PBEsol gives Ni3HgBiS2 (space group R-3m) a room-temperature resistivity of 37.0 μΩ-cm.
r²SCAN gives Li2TlGaS4 (space group I-4) a mean atomic volume of 21.8 Å³ per atom.
PBEsol gives K3Ni2P2 (space group C2/m) a formation energy of -0.38 eV/atom.
r²SCAN predicts that ordered Cs0.5Na0.5AcO2 (space group R3m) has a static dielectric constant κ of 16.2.
r2SCAN+rVV10 predicts that Cs2TlBiF6 (space group R-3) has a magnetization M of 0.00 μB per atom.
PBE0 gives Ba2Ti2SiO8 (space group Pc) a mean atomic volume of 15.8 Å³ per atom.
PBEsol predicts that MgAlSiN3 (space group Cc) has a magnetization M of 0.00 μB per atom.
r²SCAN predicts that LiHg2 (space group P6/mmm) has a Raman shift of the strongest line above 50 cm⁻¹ of 114 cm^-1 and a highest Γ-point phonon frequency without LO–TO splitting of 145 cm^-1.